With HSE06 on r2SCAN geometries, we obtain for a Zn atom (bonded to 4 O; to 3 O without the defect; 3.82 Å from the defect) at interstitial H (charge -1; as H on metal; nearest metals Zn at 1.6 Å, Zn at 1.8 Å, Zn at 3.0 Å, Zn at 3.0 Å and Zn at 3.2 Å) in amorphous oxide of Ga and Zn in the atomic ratio 1:5 (remark: such values missed their lab check; a learned potential made the glass; usually not the lowest form at this charge) a C_Q(⁶⁷Zn) of 17.2 MHz.
With HSE06 ΔSCF on r2SCAN geometries, we obtain for a Zn atom (neighbours O at 1.95, 1.96 and 1.97 Å; H at 1.85 Å; nearest metal Zn at 3.09 Å; 1.85 Å from the defect) at an O vacancy holding one H (charge +1; as H on metal; the missing O was bonded to 1 In, 1 Ga and 2 Zn; nearest metals In at 2.0 Å, Zn at 2.1 Å, Zn at 2.3 Å, Ga at 2.5 Å and In at 3.6 Å) in amorphous InGaZnO_x (In/Ga/Zn molar ratio 3/2/1) (remark: not checked against measurements; a learned potential made the glass; includes a lasting rearrangement of the glass; without the cell's charged background, about 0.2 eV higher per unit of positive charge) a Zn 2p core-level binding energy shift relative to the Zn average in the defect-free film of 0.40 eV.
Calculations on the yttrium-carbon pair (Y_Al–C_N) in aluminum nitride (AlN) (charge 0, spin 1/2, about C3v symmetry, nucleus: Y with 4 N at 2.16 to 2.98 Å and 1 C at 2.22 Å, part of the defect, 2.22 Å from the atom with the most spin) with DD-PBE0 on HSE06 geometries (remark: the isotropic part lacks core polarization) yield a ⁸⁹Y isotropic hyperfine coupling constant of -134 MHz and an axial component b of the ⁸⁹Y hyperfine tensor (where A∥ = a + 2b) of -12.5 MHz.
Calculations on a surface In atom (bonded to 3 P, and to Cl of the adsorbate; 0.2 Å below the adsorbate-free surface's top heavy atom) beside reacted SiH2Cl2 (split into ClH2Si (on P) and Cl (on In)) on clean (110) surface of InP (surface coverage 0.68 nm⁻²) with PBEsol ΔSCF on r2SCAN+rVV10 geometries (remark: its lab check passed, but had no case like this; other products may be lower) yield an EB(In 3d5/2) − EB(substrate In 3d5/2) of 0.08 eV.
Calculations on a manganese-on-zirconium substitution (Mn_Zr) in baddeleyite (zirconium dioxide) (N↑ − N↓ equivalent to 3 μB at q = 0 and 4 μB at q = -1) with DD-r2SCAN (remark: the host also self-traps holes; such values missed their lab check) yield an Eem for hole capture at q = -1 (vertical, if radiative) of 0.92 eV and a vertical photoionisation energy for hole release from charge state 0 of 3.59 eV.
With r2SCAN + one-dimensional multiphonon theory with HSE06 coupling, we obtain for the phosphorus-arsenic pair (P_C–As_Si) in 4H-silicon carbide (at the hexagonal C site and the quasi-cubic Si site, total magnetic moment 0 μB (charge +2) and 1 μB (charge +1), metastable state of charge +2) (remark: the same atoms are lower as another defect; one charge is never the lowest (negative U); the pair isn't bound at some charges; from an extrapolated curve; near or past the s-wave limit, so it only shows fast capture; such values missed their lab check badly, and real capture can be far faster) a σn(T = 300 K) for direct multiphonon capture of an electron at a defect of charge +2 of 1e-12 cm².
Calculations on Se on As's site next to interstitial H in zinc-blende GaAs (F-43m) (charge +1, spin 1/2, about C3v symmetry, nucleus: Se with 1 H at 1.76 Å and 3 Ga at 2.52 to 2.53 Å, part of the defect and with the most spin) with hybrid DFT (HSE06) (remark: this charge is never the stable one; the isotropic part lacks core polarization; in a test radical the isotropic part was over 25% off the all-electron value) yield a principal ⁷⁷Se hyperfine coupling constant (smallest in magnitude) of 117 MHz, a principal ⁷⁷Se hyperfine coupling constant (second largest in magnitude) of 117 MHz and a principal ⁷⁷Se hyperfine coupling constant (largest in magnitude) of 726 MHz.
With DFT (r2SCAN), we obtain for the 48 Ga atoms in amorphous In-Ga oxide (In:Ga = 1:2) (defect-free, quenched sample 5) (remark: such values missed their lab check; a learned potential made the glass) a mean absolute ⁷¹Ga quadrupolar coupling constant C_Q over all sites of 15.9 MHz, a magnitude of the ⁷¹Ga quadrupole coupling constant C_Q averaged over the 21 atoms with 4 O nearest neighbors of 16.6 MHz and a magnitude of the ⁷¹Ga quadrupole coupling constant C_Q averaged over the 27 atoms with 5 O nearest neighbors of 15.3 MHz.
Calculations on a free-standing 0.63 nm diameter [110] nanowire of Ru2Al3 (I4/mmm) (10 atoms per repeat, as Al6Ru4) with DFT (r2SCAN) (remark: this method missed its lab check on elements' work functions; magnetic here, unlike the bulk, perhaps spuriously) yield a WF of 4.36 eV.
Calculations on a shorted capacitor of polar (Pca21) Hf0.5Zr0.5O2 (001) on Ti-ended TiN(111) and under Mo(110) (8 cation planes thick, ordered alloy, rock-salt TiN and bcc Mo strained to fit the film, abrupt single-domain model, polarization counted from cubic fluorite, polarized away from the top interface) with r2SCAN+rVV10 (remark: not checked against measurements; the film became distorted at an interface) yield a P⊥(mid-film)/P⊥(bulk) of 80 %.
With binary-encounter-Bethe (BEB) theory on G0W0 levels//ωB97X-D3(BJ), we obtain for gaseous SiH2(NH2) (name: amidodihydridosilicon) (remark: not checked against measurements) a Maxwellian EII rate coefficient at kT_e = 2 eV of 4.2e-16 m³/s, a Maxwellian EII rate coefficient at kT_e = 3 eV of 2.5e-15 m³/s, a Maxwellian EII rate coefficient at kT_e = 5 eV of 1.3e-14 m³/s and a Maxwellian EII rate coefficient at kT_e = 10 eV of 5.9e-14 m³/s.
With rev-vdW-DF2, we obtain for the elementary step SiHCl₃* → SiCl₃* + H* on the Co/Si-terminated CoSi(100) surface precovered by 2.6 acac nm⁻² (1.56 nm² cell, acac: acetylacetonate) (remark: a lower path may have been missed; DFT didn't follow the whole path) a Si–H distance in the transition state, breaking bond of 1.57 Å, an abs(ν_imag) at the TS, rigid slab of 101 cm-1, a net QTAIM charge on the adsorbate in the transition state of -0.15 e and a zero-point vibrational energy correction to the forward reaction barrier of -0.07 eV.
With r2SCAN+rVV10, we obtain for the band of the rock of CH3 bonded to Si (the higher in wavenumber of 2 such; 2 modes per cell) at the reacting site after the step O-H* + SiMe3(NEt2) → O-SiMe2(NEt2)* + CH4 on Q³ α-cristobalite SiO₂(101) surface (4.9 SiOH nm⁻²) (cell area 1.6 nm²) (remark: such values missed their lab check in r2SCAN+rVV10; the product may have lower forms) a lower end of the band's harmonic frequency range of 834 cm-1, a harmonic wavenumber of the highest mode in the band of 857 cm-1, a harmonic vibrational frequency for an electric field normal to the surface of 857 cm-1 and an infrared absorption wavenumber (harmonic approx., in-plane field) of 837 cm-1.
Calculations on the reaction IrH(CO)4* → Ir(CO)4* + H* on Ir(111) precovered with 7.8 O per nm² (1.03 nm² cell) with rev-vdW-DF2 (remark: this method missed its lab check on clean surfaces' barriers; the layer rearranges into a higher form than its reference, and a lower one may exist) yield an apparent activation barrier, referenced to the gas-phase reactant of -1.08 eV.
Calculations on tetragonal (P42/nmc) HfO2 with La on 3.12% of the cation sites and H on 1.56% of the anion sites (stress-free, one quasi-random Hf31LaO63H cell) with DFT-LDA (remark: the same calculation in r2SCAN+rVV10 missed its lab check; the cell is held, and may deform if free; linear only in small fields; functionals disagree widely) yield a tr(ε^S)/3 (static, relative) of 61.2, a minimum principal static dielectric constant (clamped, constant strain) of 19.5, a middle principal static relative permittivity at fixed strain of 73.6 and a highest principal component of the static clamped-strain permittivity of 90.6.
Calculations on an ordered monolayer of the carboxylic acid C13H23F3O2 (R-COOH → RCOO* + H*, R = 12,12,12-trifluorododecyl, H* on a surface anion) on bare (10-10) surface of GaN (3.04 molecules/nm², 1 per cell) with rev-vdW-DF2 (remark: not checked against measurements) yield an energy of reaction per attached molecule starting from the unfunctionalised substrate and the gas (negative if downhill) of -4.35 eV and a reaction energy per unit area relative to the uncoated surface and gas-phase molecules (negative = favorable) of -13.2 eV/nm².
Calculations on the Re_4 cluster supported on bare rutile TiO₂(110) (most favorable adsorption geometry found, cluster unreacted with the surface) with DFT (PBEsol) (remark: the same calculation in r2SCAN+rVV10 missed its lab check; rests on an intact structure that is metastable against reacting with the surface; depends on the slab's thickness) yield an island binding energy per atom with respect to well-separated adatoms (> 0 if bound) of 2.20 eV, a single-atom removal energy, referenced to an isolated adatom on the surface of 3.04 eV, an energy per metal atom referenced to the bulk phase of the metal of 2.98 eV, a per-atom atomization energy of the supported cluster, to free atoms and the bare surface of 5.81 eV and an E_frag (2 + 2 atoms, fragments adsorbed) of 2.61 eV.
Calculations on polar orthorhombic (Pca21) HfO₂ with Y on 12.5% of the cation sites and compensating vacancies on 3.12% of the O sites (in-plane lattice fixed to the polar phase's (111) plane at +2% biaxial strain, most stable orientation of this phase, one Hf₂₈Y₄O₆₂ special quasirandom structure) with HSE06 on r2SCAN+rVV10 geometries (remark: not checked against measurements) yield a computed Eg (counting any defect levels) of 5.40 eV.
Calculations on the gas-phase dissociative ionization e⁻ + SiMe3(hfac) → SiMe2(hfac) + CH3⁺ + 2 e⁻ (hfac: hexafluoroacetylacetonato) with PBE0-D3(BJ)//ωB97X-D3(BJ) (remark: not checked against measurements) yield a thermodynamic energy threshold E_thr at 0 K of 11.36 eV.
With DFT-LDA, we obtain for polar orthorhombic (Pca21) ZrO₂ with Ge on 3.12% of the cation sites and Ce on 3.12% of the cation sites (cell relaxed to zero stress, single Zr₃₀GeCeO₆₄ SQS, all units switched together through Pbcm, oxygen penetrating the cation planes) (remark: not checked against measurements) a ferroelectric switching barrier of 131.3 meV per formula unit, an energy difference between the reversed and initial states at fixed dopant positions of 2.2 meV per formula unit and a ferroelectric polarization Ps along c, half of the total reversal 2P_s of 71.4 μC cm⁻².
Calculations on the etch step (*N)3SiF + Cl(g) → (*N)2SiClF + *N• (Cl• breaking the Si-N back bond, from the Si side) on amorphous Si₃N₄ surface with 4.3 F/nm² and 4.3 NH/nm² (before the step the site Si has bonds of 1.58 (to F) and 1.73, 1.77 and 1.80 Å (to N), of which the 1.80 Å one breaks, 1.16 nm² slab cell) with transition-state theory on HSE06-D3(BJ)//r2SCAN+rVV10 (remark: this method missed its lab check on barriers; a barrierless path may exist; a lower path may exist; for an etchant aimed at that atom, though a free one may go elsewhere; its edge-sharing tetrahedra may be unusually reactive; one patch of a glass that a learned potential made; one site of one small amorphous model; semilocal DFT tends to lower or remove radicals' barriers; the surface is metastable, as it has a lower form) yield a log10(k/s⁻¹) for barrier crossing from the adsorbed state at 25 °C of 2.6, a log10(k/s⁻¹) for barrier crossing from the adsorbed state at 250 °C of 7.1 and a log10(k/s⁻¹) for barrier crossing from the adsorbed state at 600 °C of 9.5.
Calculations on the amorphous phase of Ru₄₈Si₁₂O₄₀ (quenched from the melt) with r2SCAN on PBEsol geometries (remark: its elements have begun to separate, so it may depend on the cell's size; not fully relaxed; a learned potential made the glass) yield a DOS at the Fermi level of 0.52 states/(eV atom).
With r2SCAN-D4//ωB97X-D3(BJ), we obtain for the post-reaction complex of the gas-phase protolysis Hf(CH₃O)₃I + HI → Hf(CH₃O)₂I₂ + CH₃OH (calculated as a singlet) (remark: not checked against measurements) an enthalpy change from the free reactants at 298 K of -80.8 kJ/mol.
Calculations on C diffusion along the coincidence interface of Mo(110) with TiN(001) (12:10 coincidence cell, rotation angle 26.2°, TiN strained by -1.9% and -4.1%) with RPBE (remark: the same calculation in r2SCAN missed its lab check; an idealized interface) yield a Q along [-111] (formation + migration) of 2.10 eV, a Q along [1-12] (formation + migration) of 2.10 eV, an activation energy in the easiest direction minus the bulk value of 0.86 eV and a lowest grain-boundary diffusion activation energy relative to bulk, including the segregation energy of -1.54 eV.
Calculations on a scandium-on-zinc substitution (Sc_Zn) in zinc selenide (ZnSe) with HSE06 + a hydrogenic model with r2SCAN's band mass (remark: less sure for a partly filled d or f shell; the host's gap may be too narrow; this method missed its lab check) yield a donor level (0/+) above Ev of 2.40 eV and a donor level (0/+) below Ec of 0.02 eV.
With hybrid DFT (HSE06), we obtain for an yttrium-on-gallium substitution (Y_Ga) in tetragonal ordered Ga₀.₅Al₀.₅Sb (P-4m2) (ordered phase of the alloy) a sole stable charge state of 0.00 e.
Calculations on the reaction Sn* + 4 F* + 3 SiBr4(g) → Sn vacancy + SnFBr3(g) + 3 SiFBr3(g) at a top Sn atom (originally bonded to 6 F) on SnF4(001) (1.65 nm² cell) with rev-vdW-DF2//r2SCAN+rVV10 (remark: r2SCAN+rVV10 missed its lab check on which materials etch) yield a ΔE_rxn per atom removed (overall reaction) of 0.15 eV.
With PBEsol on r2SCAN geometries, we obtain for solute Nb atoms in orthorhombic rhodium silicide (RhSi) (Pnma) (rich limits from the elemental reference phases or the onset of spontaneous vacancy formation, neglecting secondary compound phases) (remark: not checked against measurements) an equilibrium interstitial diffusion activation energy Q in the Rh-rich limit, measured from its lowest-energy site of 4.28 eV and an equilibrium interstitial diffusion activation energy Q in the Si-rich limit, measured from its lowest-energy site of 4.97 eV.
With HISS, we obtain for the indium-gallium pair (In_Si–Ga_Si) in silicon (Si) (N↑ − N↓ equivalent to 0 μB at q = 0 and 1 μB at q = -1) (remark: such barriers missed their lab check, and real ones can be far lower) a nonradiative electron capture barrier in the Marcus approximation, charge state 0 before capture of 0.11 eV and an activation barrier for capture of a hole at charge -1, Marcus model of 0.26 eV.
Calculations on a parallel bilayer of GaSe-type AlSe on ZrS2 sliding from AbC AbbA to AbC BccB stacking (sites lettered from the bottom, anions in capitals, strained to a common lattice) with optB86b-vdW (remark: not checked against measurements) yield a unit-cell parameter of 3.702 Å, a change in the electrostatic potential step (top vacuum minus bottom vacuum) of -36.0 mV and a switchable out-of-plane polarization P_2D (half the absolute change in dipole per area) of 0.160 pC/m.
With DFT (r2SCAN), we obtain for an O atom (bonded to 2 Ga and 2 Zn at 1.88 to 2.11 Å) in amorphous oxide of Ga and Zn in the atomic ratio 2:1 (undefected host, quenched structure no. 6) (remark: such values missed their lab check; a learned potential made the glass) a ¹⁷O quadrupolar coupling constant C_Q of 2.11 MHz and an asymmetry parameter of the nuclear quadrupole interaction of 0.52.
With HSE06-D3(BJ)//r2SCAN+rVV10, we obtain for a neutral Bi atom on Ge's site in chlorine-terminated Ge(110) surface (1.36 nm² surface cell) (remark: r2SCAN+rVV10 missed its lab check; includes the strain of a crowded layer) a ΔE_seg from layer 6 to the surface layer, negative when the atom prefers the surface layer of -0.70 eV, an energy change on moving the atom from the sixth layer to the second layer of -0.50 eV, a segregation energy from the 6th to the 3rd atomic layer, negative if favorable of -0.09 eV, an E_seg(6→4), negative = favourable of -0.08 eV and an E_seg, sixth layer → top layer, with the top-site Cl released as ½ Cl₂ gas (negative = favourable) of -0.71 eV.